r2SCAN gives Na2TiMo3O12 in R3 a ρ of 4.26 g/cc, an energy relative to the most stable decomposition products of 61 meV per atom and an E_coh per atom of 5.51 eV/atom. vdW-DF-cx gives Pb2Ta3S6 in P-3m1 a ρ of 8.36 g/cc, an energy relative to the most stable decomposition products of 62 meV per atom and a Fermi-level density of states of 0.45 per eV per atom. r²SCAN+rVV10 predicts that PdGeS in Pca2_1 has a ρ of 6.85 g/cc, an energy relative to the most stable decomposition products of -43 meV per atom and an E_coh per atom of 4.37 eV/atom. r²SCAN+rVV10 gives Y10C4I11 in C2/m a ρ of 5.46 g/cc, an energy relative to the most stable decomposition products of 1 meV per atom, an E_coh per atom of 4.87 eV/atom and a Fermi-level density of states of 0.28 per eV per atom. r²SCAN+rVV10 predicts that Li2Br3O2(ClO2) in P-1 has a ρ of 3.29 g/cc, an energy relative to the most stable decomposition products of 178 meV per atom and an E_coh per atom of 2.66 eV/atom. r2SCAN predicts that NaLi2BrCl2 in Cmc2_1 has a ρ of 2.16 g/cc, an energy relative to the most stable decomposition products of 31 meV per atom and an E_coh per atom of 3.31 eV/atom. PBE gives LiMg2N in P63/mmc a ρ of 1.79 g/cc, an energy relative to the most stable decomposition products of 106 meV per atom, an E_coh per atom of 2.85 eV/atom and a Fermi-level density of states of 0.25 per eV per atom. r2SCAN gives lithium imide (Li2NH) in Pnma a ρ of 1.44 g/cc and an energy relative to the most stable decomposition products of -21 meV per atom. When Li2NH (phase not stated) is measured, the density is 1.48 g/cm³. r2SCAN predicts that thallium tetrachloroaluminate (TlAlCl4) in I4_1/a has a ρ of 3.50 g/cc, an energy relative to the most stable decomposition products of 12 meV per atom and an E_coh per atom of 3.47 eV/atom. r2SCAN gives Li2MgIrGe in R3m a ρ of 6.90 g/cc, an energy relative to the most stable decomposition products of 29 meV per atom, an E_coh per atom of 3.58 eV/atom and a Fermi-level density of states of 0.16 per eV per atom. r²SCAN+rVV10 predicts that Tl2HgI4 in I-42m has a ρ of 6.95 g/cc, an energy relative to the most stable decomposition products of 15 meV per atom and an E_coh per atom of 2.17 eV/atom. r2SCAN gives rubidium hexafluorotantalate (RbTaF6) in R-3 a ρ of 4.87 g/cc, an energy relative to the most stable decomposition products of -58 meV per atom and an E_coh per atom of 5.27 eV/atom.